[r2SCAN+rVV10] orthorhombic As2 Ba2 Cd1 (space group Cmc21): C44 = 19.7 GPa, C55 = 30.1 GPa, C66 = 30.6 GPa